{"compound": "antipolar orthorhombic (Pbca) Hf0.5Zr0.5O2 with Mg on 3.12% of the cation sites and compensating vacancies on 1.56% of the O sites", "system": "clamped to the polar phase's (111) plane at 0% biaxial strain, in its own lowest orientation, one quasi-random Zr16Hf15MgO63 cell", "method": "DFT-r2SCAN", "remark": "not checked against measurements", "short lattice constant of the pseudocubic cell [Å]": 5.037, "middle pseudocubic lattice parameter [Å]": 5.090, "pseudocubic long-axis length [Å]": 5.257}
{"compound": "orthorhombic antipolar ZrO2 (space group No. 61, Pbca) containing calcium on 3.12% of its cation sites and charge-balancing oxygen vacancies on 1.56% of its O sites", "system": "coherent with the (111) plane of the polar phase at -3% biaxial strain, in its own most stable orientation, one SQS supercell (Zr31CaO63)", "method": "DFT (LDA)", "remark": "not checked against measurements", "short lattice constant of the pseudocubic cell [Å]": 4.948, "middle pseudocubic lattice parameter [Å]": 5.006, "pseudocubic long-axis length [Å]": 5.154}
{"compound": "P21/c monoclinic phase of ZrO2 with Y dopants on 12.5% of cation sites and Mo co-dopants on 6.25%", "system": "fully relaxed, single Zr26Y4Mo2O64 SQS", "method": "DFT-PBEsol", "remark": "not checked against measurements", "short lattice constant of the pseudocubic cell [Å]": 5.150, "middle pseudocubic lattice parameter [Å]": 5.233, "pseudocubic long-axis length [Å]": 5.300}
{"compound": "ZrO2:Ge (6.25 cat%) in the monoclinic P21/c phase", "system": "coherent with the (001) plane of the polar phase at -2% biaxial strain, in its own most stable orientation, one SQS supercell (Zr30Ge2O64)", "method": "DFT-PBEsol", "remark": "not checked against measurements", "short lattice constant of the pseudocubic cell [Å]": 4.932, "middle pseudocubic lattice parameter [Å]": 5.173, "pseudocubic long-axis length [Å]": 5.369}
{"compound": "monoclinic HfO2 in P21/c symmetry with an Si fraction of 6.25% on the cation sites, dopants occupying neighbouring cation planes in turn, the planes normal to c of the polar phase", "system": "Hf30Si2O64 cell at its equilibrium lattice parameters", "method": "DFT (LDA)", "remark": "not checked against measurements", "short lattice constant of the pseudocubic cell [Å]": 5.021, "middle pseudocubic lattice parameter [Å]": 5.079, "pseudocubic long-axis length [Å]": 5.237}
{"compound": "tetragonal (P42/nmc) Hf0.5Zr0.5O2 with Gd on 12.5% of the cation sites and compensating vacancies on 3.12% of the O sites", "system": "clamped to the polar phase's (001) plane at -2% biaxial strain, in its own lowest orientation, one quasi-random Hf14Zr14Gd4O62 cell", "method": "DFT (LDA)", "remark": "not checked against measurements; the tetragonal cell is distorted, and is tetragonal only on average; nearer to cubic than to tetragonal", "short lattice constant of the pseudocubic cell [Å]": 4.943, "middle pseudocubic lattice parameter [Å]": 5.102, "pseudocubic long-axis length [Å]": 5.125}
{"compound": "P42/nmc-phase HfO2 whose cation sites are 6.25% Y and whose O sites are 1.56% vacant, the vacancies compensating the dopant", "system": "coherent with the (001) plane of the polar phase at -2% biaxial strain, in its own most stable orientation, one SQS supercell (Hf30Y2O63)", "method": "DFT (LDA)", "remark": "not checked against measurements", "short lattice constant of the pseudocubic cell [Å]": 4.893, "middle pseudocubic lattice parameter [Å]": 5.065, "pseudocubic long-axis length [Å]": 5.090}
{"compound": "Hf0.5Zr0.5O2:Y (12.5 cat%) in the monoclinic P21/c phase with compensating V_O on 3.12% of sites", "system": "fully relaxed, single Hf14Zr14Y4O62 SQS", "method": "DFT-r2SCAN", "short lattice constant of the pseudocubic cell [Å]": 5.179, "middle pseudocubic lattice parameter [Å]": 5.222, "pseudocubic long-axis length [Å]": 5.336}
{"compound": "P21/c monoclinic phase of ZrO2 with In dopants on 6.25% of cation sites and Nb co-dopants on 6.25%", "system": "fully relaxed, single Zr28In2Nb2O64 SQS", "method": "DFT-r2SCAN", "remark": "not checked against measurements", "short lattice constant of the pseudocubic cell [Å]": 5.145, "middle pseudocubic lattice parameter [Å]": 5.216, "pseudocubic long-axis length [Å]": 5.328}
{"compound": "antipolar orthorhombic (Pbca) Hf0.5Zr0.5O2 with La on 6.25% of the cation sites, Sc on 6.25% of the cation sites and compensating vacancies on 3.12% of the O sites", "system": "stress-free, one quasi-random Hf14Zr14La2Sc2O62 cell", "method": "DFT-PBEsol", "remark": "not checked against measurements", "short lattice constant of the pseudocubic cell [Å]": 5.026, "middle pseudocubic lattice parameter [Å]": 5.110, "pseudocubic long-axis length [Å]": 5.250}
{"compound": "antipolar orthorhombic (Pbca) ZrO2 with Y on 6.25% of the cation sites and compensating vacancies on 1.56% of the O sites", "system": "clamped to the polar phase's (001) plane at +2% biaxial strain, in its own lowest orientation, one quasi-random Zr30Y2O63 cell", "method": "DFT-r2SCAN", "remark": "not checked against measurements", "short lattice constant of the pseudocubic cell [Å]": 4.986, "middle pseudocubic lattice parameter [Å]": 5.189, "pseudocubic long-axis length [Å]": 5.401}
{"compound": "monoclinic (P21/c) Hf0.5Zr0.5O2 with Y on 3.12% of the cation sites and Ta on 3.12% of the cation sites", "system": "stress-free, one quasi-random Hf15Zr15YTaO64 cell", "method": "DFT-r2SCAN", "remark": "not checked against measurements", "short lattice constant of the pseudocubic cell [Å]": 5.138, "middle pseudocubic lattice parameter [Å]": 5.207, "pseudocubic long-axis length [Å]": 5.314}